Computed values

Calculations on Hf<sub>5</sub>RhRu<sub>4</sub> (space group P4/mmm) with DFT-PBEsol yield a formation energy from the elements of -0.8 eV per atom.
Calculations on Sc<sub>2</sub>Zn<sub>5</sub>In (space group Amm2) with MACE-MPA-0 (machine-learned potential) yield a formation energy from the elements of -0.3 eV per atom.
With DFT-PBEsol, we obtain for NaCuSe (space group Cmme) a formation energy from the elements of -0.5 eV per atom.
Calculations on MnLi4Au (space group Cmmm) with DFT-r2SCAN (remark: not the ground state) yield a formation energy from the elements of -0.2 eV per atom.
Calculations on Sn<sub>3</sub>ZnN<sub>2</sub> (space group P6<sub>3</sub>/mmc) with DFT-r2SCAN yield a formation energy from the elements of 0.4 eV per atom.
Calculations on AuPd$_2$Te$_6$ (space group P$\bar{3}$1m) (P$\bar{3}$1m configuration, 33% heteroatomic pairs) with DFT-r2SCAN yield a formation energy from the elements of -0.2 eV per atom.
Calculations on PuZn2 (space group Fd-3m) with PET-OMat-S (machine-learned potential) yield a formation energy from the elements of -0.2 eV per atom.
Calculations on CoRu7 (space group Fm-3m) with DFT-HSE06 (remark: doubtful: it includes the strain energy of another functional's geometry) yield a formation energy from the elements of 0.3 eV per atom.
Calculations on C<sub>18</sub>H<sub>16</sub>Cl<sub>2</sub>N<sub>4</sub>O<sub>2</sub>Se<sub>2</sub> (space group P-1) with DFT (LDA) (remark: doubtful: it includes the strain energy of another functional's geometry) yield a formation energy from the elements of -0.2 eV per atom.
Calculations on C<sub>2</sub>H<sub>4</sub>N<sub>4</sub> (space group P2<sub>1</sub>/c) with rVV10 yield a formation energy from the elements of -0.1 eV per atom.
Calculations on Sc2MnAgC (space group P4/mmm) with revTPSS yield a formation energy from the elements of -0.4 eV per atom.
With DFT-HSE06, we obtain for Y<sub>2</sub>ZnIn (space group Amm2) (remark: doubtful: it includes the strain energy of another functional's geometry) a formation energy from the elements of -0.5 eV per atom.
With DFT-r2SCAN, we obtain for Sr<sub>4</sub>PBr<sub>5</sub> (space group C2/m) a formation energy from the elements of -2.3 eV per atom.
With PET-OMAD-S (machine-learned potential), we obtain for PbCd4S3Se2 (space group R3m) a formation energy from the elements of -0.5 eV per atom.
Calculations on Zr<sub>4</sub>Co<sub>2</sub>NiZn (space group R-3m) with DFT-PBEsol yield a formation energy from the elements of -0.3 eV per atom.
Calculations on MoKCs2BrCl5 (space group I4mm) with DFT-r2SCAN yield a formation energy from the elements of -1.9 eV per atom.
Calculations on Ba<sub>3</sub>Cd<sub>4</sub>Ge<sub>2</sub> (space group C2/m) with DFT (LDA) (remark: doubtful: it includes the strain energy of another functional's geometry) yield a formation energy from the elements of -0.4 eV per atom.
With DFT (LDA), we obtain for SbGaO3 (space group R3m) (remark: doubtful: it includes the strain energy of another functional's geometry) a formation energy from the elements of -1.8 eV per atom.
With DFT-PBEsol, we obtain for ZrMn<sub>6</sub>GaGe<sub>5</sub> (space group P-6m2) a formation energy from the elements of -0.4 eV per atom.
Calculations on Mg2AgAlS4 (space group Ama2) with DFT-PBEsol yield a formation energy from the elements of -1.1 eV per atom.
Calculations on In3IrO6 (space group R-3) with DFT-PBEsol yield a formation energy from the elements of -1.4 eV per atom.
Calculations on AgIn (space group P6/mmm) with DFT (LDA) (remark: doubtful: it includes the strain energy of another functional's geometry) yield a formation energy from the elements of 0.0 eV per atom.
With DFT-r2SCAN, we obtain for Al<sub>4</sub>Si<sub>2</sub>SeS (space group P1) a formation energy from the elements of -0.4 eV per atom.
Calculations on NTe (space group P-6m2) with RPA@r2SCAN yield a formation energy from the elements of 1.6 eV per atom.